When ZrNH [F-43m] (no spin) is calculated with r2SCAN+rVV10, the ΔEf is -1.34 eV/atom. When the (111) surface plane of cubic Laves phase Au2Bi is calculated with RPBE, the RPBE-calculated oxygen adsorption energy ΔE_O* is 1.35 eV, the adsorption energy of OH calculated with the RPBE functional is 0.53 eV and the O adsorption energy minus OH adsorption energy (RPBE) is 0.82 eV.